DFT (r2SCAN) run on orthorhombic Hf6 In5 Sb1 in Cmmm, substitutional Zn on the In site (site 2 of 3), 1 in 15 finished: density of states within about 0.4 eV of the Fermi level = 0.562 states/eV per atom
DFT (r2SCAN) run on monoclinic Hf7 N6 Zr1 in Pm finished: density of states within about 0.4 eV of the Fermi level = 0.326 states/eV per atom
DFT-PBEsol run on rhombohedral Co1 Ga4 La1 Rh2 in R-3m, neutral Rh vacancy defect, 32-atom cell finished: density of states within about 0.4 eV of the Fermi level = 0.508 states/eV per atom
DFT-PBEsol run on Pt3Ge in C2/m finished: density of states within about 0.4 eV of the Fermi level = 0.347 states/eV per atom
HISS run on tetragonal Cr31 Sb1 in I-4m2 finished: density of states within about 0.4 eV of the Fermi level = 0.428 states/eV per atom
HSEsol run on tetragonal As5 Cu6 Sr2 in I4/mmm, neutral Cu-on-As antisite defect (site 2 of 3), 26-atom cell finished: density of states within about 0.4 eV of the Fermi level = 0.200 states/eV per atom
DFT-PBEsol run on tetragonal Ag1 Ca1 La1 Mg1 in P4mm finished: density of states within about 0.4 eV of the Fermi level = 0.856 states/eV per atom
DFT-PBEsol run on monoclinic Ir3 Ni4 Pt1 Si8 in Pm, neutral Ni self-interstitial, 32-atom cell finished: density of states within about 0.4 eV of the Fermi level = 0.254 states/eV per atom